compound & theory & remark & exchange frequency per pathway with a surface atom at 25 °C [s⁻¹] & exchange frequency per pathway with a surface atom at 100 °C [s⁻¹] & exchange frequency per pathway with a surface atom at 250 °C [s⁻¹] & exchange frequency per pathway with a surface atom at 400 °C [s⁻¹] \\
\hline
single Mo adatom on the W(110) surface alloy with 25 at.% Pt in the outermost layer & transition-state theory on RPBE with r2SCAN+rVV10's prefactor & not checked against measurements; the added element's arrangement is assumed; the prefactor is assumed, and may be tenfold off & 0.00039 & 0.60 & 2600 & 270000 \\
single W adatom on the Mo(110) surface alloy with 25 at.% Co in the outermost layer & transition-state theory on PBEsol & not checked against measurements; the added element's arrangement is assumed; the prefactor is assumed, and may be tenfold off & 0.00026 & 0.42 & 1900 & 200000 \\
a single Mo adatom on Cu(100) under 3% of biaxial tension & transition-state theory on RPBE with r2SCAN+rVV10's prefactor & not checked against measurements; the prefactor is assumed, and may be tenfold off & 250000 & 6.6e+06 & 2.7e+08 & 2.1e+09 \\
a single Cu adatom on Ta(110) with Co in a quarter of its top layer & transition-state theory on RPBE with PBEsol's prefactor & not checked against measurements; the slab's magnetism may be an artefact; the added element's arrangement is assumed; the prefactor is assumed, and may be tenfold off & 0.037 & 22 & 32000 & 1.8e+06 \\
single Ru adatom on the Co(0001) surface alloy with 25 at.% Ta in the outermost layer & transition-state theory on RPBE & not checked against measurements; the added element's arrangement is assumed; the prefactor is assumed, and may be tenfold off & 3e-05 & 0.073 & 520 & 71000 \\
single ruthenium adatom on ruthenium (0001) with lead on a quarter of the top-layer lattice sites & transition-state theory on RPBE with PBEsol's prefactor & not checked against measurements; the adatom is metastable, as it's lower once it enters or rearranges the surface; the added element's arrangement is assumed; the prefactor is assumed, and may be tenfold off & 6.9e-10 & 1.6e-05 & 1.6 & 940 \\
individual Ir atom on the (110) surface of Rh & transition-state theory on r2SCAN+rVV10 with PBEsol's prefactor & this method missed its lab check on barriers; functionals disagree on its spin; the slab's magnetism may be an artefact; the prefactor is assumed, and may be tenfold off & 0.64 & 190 & 130000 & 4.6e+06 \\